Computed values

| compound | symmetry | case | theory | remark | result |
|---|---|---|---|---|---|
| the reaction SiBr2I2* → SiBr2I* + I* on Si-terminated tetragonal MoSi2(112) | - | - | rev-vdW-DF2 | not checked against measurements; an adsorbate has partly split | ΔrE for separately adsorbed species -0.50 eV |
| [Al(H2O)6]³⁺(aq) + C2H3O2⁻(aq) ⇌ [Al(C2H3O2)(H2O)5]²⁺(aq) + H2O | - | ligand, in any protonation state: acetate | LC-ωPBE-D3(BJ)/SMD//B3LYP-D4 with no outer waters | the same calculation in ωB97M-V/SMD missed its lab check; the method's mean absolute error on like measurements is 8.8 log units | base-10 logarithm of the binding constant K at 25 °C 13.8 |
| In-Ga-Zn oxide (amorphous, 1:3:2 metal atomic ratio) | - | Ga atom (neighbours O at 1.86, 1.87, 1.92 and 1.96 Å; nearest metal Ga at 2.87 Å; 2.26 Å from the defect) at an O vacancy (charge +2; the missing O was bonded to 1 In and 2 Ga; nearest metals Ga at 2.3 Å, In at 2.3 Å, Ga at 2.8 Å, Ga at 3.2 Å and Ga at 3.2 Å) | r²SCAN | such values missed their lab check; a learned potential made the glass | C_Q(⁷¹Ga) 56.8 MHz; EFG tensor asymmetry 0.08 |
| the reaction BHBr2* → BHBr* + Br* on Mo(110) | - | - | RPBE//rev-vdW-DF2 | the saddle is mainly another motion than the bond's breaking | forward barrier Ea,fwd, referenced to the adsorbed reactant 0.03 eV; transition-state energy referenced to the vapor-phase reactant -1.71 eV |
| free pair of neutral magnesium and krypton atoms | - | unrestricted formalism, lowest electronic state obtained | scalar-relativistic ωB97M-V | unlike r2SCAN's | 2M_S at R = 0.7 Å 0.00 |
| clean Ru(0001) surface | - | reaction [CH3S]* + Ru(EtCp)2 → EtCp* + [CH3S]Ru(EtCp) (Ru(EtCp)2 = bis(ethylcyclopentadienyl)ruthenium) at a full inhibitor layer of methanethiol (bound by MeSH → CH3S* + ½ H2; 6.3 per nm²), less one molecule per cell,, surface cell area 1.57 nm² | r2SCAN+rVV10 | not checked against measurements | energy of the separated products relative to the separated reactants 3.89 eV |
| the gas-phase ion-pair formation e⁻ + SbHMe2 → SbHMe⁺ + CH3⁻ + e⁻ | - | - | ωB97M-V//ωB97X-D3(BJ) | not checked against measurements | thermodynamic energy threshold E_thr at 0 K 10.39 eV |
| beta-Si3N4 | - | Ge–vacancy complex (Ge_Si–V_N), N site type: 3 × Si at mean 1.73 Å, spin polarization 0 μB at q = +1 and 1 μB at q = 0, metastable minimum used for q = +1 | r²SCAN | - | generalized coordinate change ΔQ, charge states +1/0 2.16 amu^½ Å; ΔR_max between charge states +1 and 0 0.19 Å |
| ScF3(100) at its fivefold site | - | top Sc atom (originally bonded to 5 F) carrying 1 PMe3, 1.62 nm² cell | r2SCAN+rVV10 | - | Bader charge of the Sc atom 2.22 e; net Bader charge of all ligands 0.17 e; displacement of the Sc atom toward the vacuum 0.12 Å; length of the shortest bond between Sc and a surface atom 2.02 Å; number of bonds anchoring the scandium atom to the surface that remain 5 |
| dissociative electron ionisation of an isolated SiH(NSi2H6) molecule into Si(NSi2H6)⁺, atomic hydrogen and 2 outgoing electrons | - | - | CCSD(T)//ωB97X-D3(BJ) | not checked against measurements | thermodynamic energy threshold E_thr at 0 K 9.52 eV |
| α-cristobalite SiO2(101) with 4.9 OCH3 per nm² | - | recoil ejection of O(CH3) from the surface, kick along the outward normal to the group O(CH3) as a whole, which has 1 O-Si bond to the surface and whose O lies 1.83 Å below the highest atom, 1.63 nm² cell at 0 K | r²SCAN | on a coarse k-mesh that may miss the band edges | calculated pre-recoil slab bandgap 6.32 eV |
| isolated slab of 5 cation layers cleaved from bulk brookite TiO2 parallel to (210) | - | hkl relative to a 9.2 Å × 5.4 Å × 5.1 Å cell, unpassivated | r2SCAN+rVV10 | not checked against measurements | average Bader charge on the cations of cation plane 1, counting inwards from the surface (mean of the two sides) 2.30 e; average Bader charge on the cations of cation plane 2, counting inwards from the surface (mean of the two sides) 2.35 e; average Bader charge on the cations of cation plane 3, counting inwards from the surface (mean of the two sides) 2.35 e |
| In-Ga-Zn oxide (amorphous, 1:2:1 metal atomic ratio) | - | H that isn't a hydroxyl's at an O vacancy holding one H (charge 0; with one electron trapped on metals) | HSE06 on r2SCAN geometries | not checked against measurements; a learned potential made the glass; such forms are almost never the stable ones; some sites may ionize in a larger cell | mean ¹H Fermi contact hyperfine coupling across 13 sites 37 MHz; minimum isotropic ¹H HFCC across 13 sites 6 MHz; maximum isotropic ¹H hyperfine coupling constant over 13 sites 134 MHz; 1σ(A_iso) for ¹H over 13 sites 41 MHz; isotropic ¹H hyperfine coupling (mean over the 4 sites where it's bonded to 1 Ga) 21 MHz; isotropic ¹H hyperfine coupling (mean over the 3 sites where it's bonded to 1 In and 1 Ga) 62 MHz |
| gas-phase reaction B(NH2)2(NMe2) → B(NH2)2 + NMe2 | - | - | CCSD(T)//PBE0-D3(BJ) | not checked against measurements | reaction enthalpy for bond cleavage at 298 K 468.9 kJ/mol |
| m-HfO2 | - | O–O complex (O_i–O_i), charge +1, spin 1/2, about C1 symmetry, nucleus: O with 1 O at 1.37 Å and 3 Hf at 2.18 to 2.35 Å, 1.37 Å from the atom with the most spin | r2SCAN on HSE06 geometries | - | electric quadrupole interaction constant eQV_zz/h of O-17 -15.4 MHz; net spin within the atom's Voronoi cell 0.131 electrons |
| beta-Ga2O3 | C2/m, no. 12 | Rh at the Ga position, global-minimum configuration found for each charge state | HSE | the supercell may bias an open shell's anisotropy; not checked against measurements | lowest eigenvalue of the elastic dipole tensor in charge state +1, with the Fermi level at the VBM (positive for lattice expansion) 0.0 eV; middle eigenvalue of the elastic dipole tensor, charge state +1, EF at the valence band maximum (positive for lattice expansion) 1.6 eV; largest elastic dipole eigenvalue at charge +1, Fermi energy at the valence-band maximum (positive if the lattice expands) 2.5 eV |
| Cu(111) surface with adsorbed Cu(CH3N(CH3)CH2C(CH3)O) | - | - | rev-vdW-DF2 | - | minimum Cu(ads)-Cu(surf) bond distance 2.40 Å; longest intra-adsorbate C-C bond length 1.52 Å; C–O bond length in the adsorbate 1.23 Å; Cu–N bond length in the adsorbate 2.11 Å; maximum C-N bond length within the adsorbate 1.48 Å |
| AlI(ads) on Al3Sc(111) with Al/Sc termination | - | - | rev-vdW-DF2 | this method missed its lab check | adsorption energy (negative values indicate binding) -2.12 eV; formation energy with Al(s), HI(g) and H2(g) as reference states -1.63 eV |
| Ru(tmm)(CO)2 + CH3OH → RuH(CH3O)(tmm)(CO)2 (oxidative addition, gas phase) | - | tmm: trimethylenemethane | ωB97M-V//ωB97X-D3(BJ) | this method missed its lab check on transition metals' reaction enthalpies; a species has a lower, rearranged form | 298 K reaction enthalpy 79.3 kJ/mol; reaction Gibbs energy ΔrG at 100 °C and 1 bar 144.1 kJ/mol; reaction Gibbs energy ΔrG at 200 °C and 1 bar 161.5 kJ/mol; reaction Gibbs energy ΔrG at 300 °C and 1 bar 178.7 kJ/mol; reaction Gibbs energy ΔrG at 400 °C and 1 bar 195.7 kJ/mol |
| BaTiO3 in its perovskite form | - | (111) film at 0% biaxial strain, space group Cm, pseudocubic axes a ≤ b ≤ c, single domain at 0 K and fixed strain | GGA-PBEsol | the same calculation in r2SCAN+rVV10 missed its lab check; functionals give different space groups; the cell is polar, so this may be a frozen ferroelectric's response | lowest principal static dielectric constant 34.4; intermediate principal static dielectric constant 63.1; largest principal static dielectric constant 75.8 |
| adlayer of SiCl on the Si termination of NbSi2(10-12) | - | supercell area of 1.53 nm² | optB88-vdW//rev-vdW-DF2 | not checked against measurements; the surface itself rearranges; at best metastable in rev-vdW-DF2 | ΔEf per adsorbate at θ = 11.1 nm⁻² (ref. SiH4(g), HCl(g), H2(g)) -0.87 eV |
| amorphous oxide of In and Zn in the atomic ratio 1:1 | - | In atom (neighbours O at 2.08, 2.15, 2.16 and 2.19 Å; H at 1.85 Å; nearest metal Zn at 2.97 Å; 1.85 Å from the defect) at an O vacancy holding two H (charge +2; as one H on metal and a hydroxyl; the missing O was bonded to 2 In and 1 Zn; nearest metals Zn at 1.9 Å, In at 2.0 Å, In at 2.3 Å, In at 3.2 Å and In at 3.4 Å) | LAK on r2SCAN geometries | such values missed their lab check, which had only other elements; a learned potential made the glass | C_Q (e²qQ/h) of ¹¹⁵In 104 MHz; EFG tensor asymmetry 0.35 |
| the reaction Rh(acac)2* → Rh(acac)* + acac* on Rh(211) | - | acac: acetylacetonate | rev-vdW-DF2 | this method puts whole depositions too far uphill | ΔrE for separately adsorbed species -0.42 eV |
| IrNb | P4/mmm, no. 123 | structure optimized with r2SCAN | LAK | the lattice has imaginary phonons at 295 K in one or more functionals | resistivity–mean free path product for transport along a, constant-λ approximation 5.79 ×10⁻¹⁶ Ω m²; product of bulk resistivity and electron mean free path for current along c, with constant mean free path 6.38 ×10⁻¹⁶ Ω m²; resistivity scaling figure of merit ρλ (constant-λ approximation, from orientation-averaged σ) 5.98 ×10⁻¹⁶ Ω m² |